| Formula | Symmetry | Method | Quadrupole coupling size (Ga) [MHz] | Highest NQR line (Ga) [MHz] | Field gradient Vzz (Po) [×10²¹ V/m²] | Field gradient's asymmetry (Po) |
|---|---|---|---|---|---|---|
| BaGa2Po4 | #97 | r2SCAN+rVV10 | 2.39 | 1.37 | -84.8 | 0.24 |